Calculated properties

Q: What does DFT (r2SCAN) give for Bi2Pd(SeO3)4 (space group P21/c, #14)?
A: The gap slope with pressure is 70.6 meV/GPa, the theoretical gap slope with log volume is -2.69 eV, the theoretical least direct gap slope with log volume is -3.18 eV and the hydrostatic bulk modulus is 38.1 GPa.

Task: estimate the r²SCAN+U result for Mn2FeMoO6 (space group P1, #1).
Answer: electrons per atom (filled shells, O 2p) 5.1 and band centre from the valence band top (filled shells, O 2p) -4.21 eV

Task: estimate the r²SCAN+rVV10 result for InAlS2 (space group C2/m, #12).
Answer: electron mass (at 12° from a) 0.14 m_e, electron mass (along b) 0.39 m_e and electron mass (at 12° from the normal to the ab plane) 1.9 m_e

Task: estimate the DFT (r2SCAN) result for Zn4GaSn (space group F-43m).
Answer: reflectance (450 nm) 91 %, reflectance (550 nm) 91 %, reflectance (633 nm) 91 % and reflectance (650 nm) 91 %

Q: What does r²SCAN+rVV10 give for C14H14O2S2 (space group C2/c, #15)?
A: The field gradient Vzz (O) is 14.0 ×10²¹ V/m², the field gradient's asymmetry (O) is 0.34, the quadrupole coupling size (O) is 8.66 MHz, the highest NQR line (O) is 2.54 MHz, the field gradient Vzz (S) is -27.7 ×10²¹ V/m² and the field gradient's asymmetry (S) is 0.61.

Task: estimate the DFT (r2SCAN) result for Ru2B3 (space group P63/mmc, #194).
Answer: elastic constant (C11) 496 GPa, elastic constant (C12) 206 GPa, elastic constant (C13) 167 GPa, elastic constant (C33) 839 GPa and elastic constant (C44) 203 GPa

Task: estimate the hybrid DFT (HSE06) result for MgNiF4 (space group Cmmm, #65).
Answer: theoretical least direct gap 6.36 eV

Q: What does DFT (r2SCAN) give for CaIrPdGa2 (space group P4/nmm)?
A: The mean Bader basin volume (Ca) is 13.5 Å³, the mean Bader basin volume (Ir) is 26.9 Å³, the mean Bader basin volume (Pd) is 21.4 Å³ and the mean Bader basin volume (Ga) is 15.0 Å³.